* 4H-SiC, O-Ti pair (OC–TiSi), 4H polytype, charge 0, on the C site with 4 Si at 1.88 to 1.90 Å and the Si site with 4 C at 1.88 to 1.89 Å, atom: C with 3 Si at 1.86 to 1.88 Å and 1 Ti at 2.00 Å, 2.0 Å from the defect: r²SCAN (remark: the ground state's spin is unsure) ground-state Bader charge of C -2.50 e, Bader charge difference Δq of C (defective minus pristine crystal) 0.23 e
* bare W(110), C atom (in C5H4; bonded to 2 C, and to 2 W of the surface) of the adsorbed product of the step C5H5* → C5H4* + H* (earlier: Cp is adsorbed alone), coverage 0.88 per nm²: r2SCAN on r2SCAN+rVV10 geometries (remark: the product may have lower forms) ground-state Bader charge of C -0.34 e, Bader charge on C in the core-hole state, including the charge of the hole -1.18 e, ΔN_Bader of the adsorbate (core-hole state minus ground state, overestimates charge transfer) 0.86
* F-terminated amorphous SiO2 (4.1 F nm⁻²), C atom (bonded to 2 H, N and C; one of 4 alike) of intact adsorbed Hf(NEtMe)4, at a coverage of 0.69/nm²: r2SCAN on r2SCAN+rVV10 geometries (remark: one small patch, and a learned potential made the glass; the surface is metastable, as it has a lower form) ground-state Bader charge of C 0.46 e, Bader charge on C in the core-hole state, including the charge of the hole -0.70 e, ΔN_Bader of the adsorbate (core-hole state minus ground state, overestimates charge transfer) 0.08, range (max − min) of C 1s shifts over like atoms in the initial-state approximation 0.41 eV
* hydroxylated monoclinic HfO2(-111), with 2.3 terminal OH and 2.3 bridging OH per nm², C atom (bonded to O and Co; one of 6 alike) of intact adsorbed dicobalt hexacarbonyl tert-butylacetylene, coverage 0.76 per nm²: r2SCAN on r2SCAN+rVV10 geometries ground-state Bader charge of C 1.04 e, range (max − min) of C 1s shifts over like atoms in the initial-state approximation 0.46 eV
* clean Cu(111) surface, C atom (bonded to 3 H and N; one of 6 alike) of intact adsorbed As(NMe2)3, at a coverage of 1.14/nm²: r2SCAN on r2SCAN+rVV10 geometries ground-state Bader charge of C 0.38 e, range (max − min) of C 1s shifts over like atoms in the initial-state approximation 0.29 eV